First-principles data

Ba2BiAlS5(010) slab (space group Cmc2_1), top layer S, then S, from the bulk band edges | HSE06 | CBM depth below vacuum 3.87 eV
arsenic triselenide(100) slab (space group Pnma), top layer Se, then AsSe, from the bulk band edges | r2SCAN+rVV10 | CBM depth below vacuum 4.42 eV
Mg2ZnTe3 (space group Cc), (101) surface, ending in Mg2ZnTe3 over Mg2ZnTe3, from the bulk band edges | HSE06 | CBM depth below vacuum 3.17 eV
Gd2NCl3 (space group Pbcn), (110) surface, ending in half a plane of Cl over Cl, pattern: 2 of 2 that end so, from the bulk band edges | r2SCAN | CBM depth below vacuum 2.94 eV